DFT results

According to r²SCAN, hexagonal Na6MnO4 (P63mc, No. 186) has a B0 of 59 GPa.